First-principles data

Q: What does r2SCAN give for Zr2ZnIn in I4/mmm, tetragonal?
A: The volume is 20 Å³/atom.